formula	symmetry	case	theory	result
trigonal MoSi₅C₆	P3m1, No. 156	-	vdW-DF3-opt1	density of states within about 0.4 eV of the Fermi level 0.188 states/eV per atom
monoclinic Mg₆Ti₂NbPb₃	C2/m, No. 12	-	PBEsol	density of states within about 0.4 eV of the Fermi level 0.710 states/eV per atom; shear modulus (Hill average) 44.89 GPa; Young's modulus (Hill average) 111.2 GPa; highest zone-centre vibration of the computed cell 293.2 cm⁻¹; energy of mixing from Mg2TiPb and Mg2NbPb in the P4/mmm structure -1.569 meV/atom; Poisson's ratio (Hill average) 0.238
tetragonal PtAu	P4/nmm, No. 129	superlattice, 4/4 stacking	WC+SOC	density of states within about 0.4 eV of the Fermi level 0.801 states/eV per atom
Sr2MoH2	Fmmm	-	r2SCAN	density of states within about 0.4 eV of the Fermi level 0.422 states/eV per atom; spin polarisation near the Fermi level -23.94 %; highest zone-centre vibration of the computed cell 986.9 cm⁻¹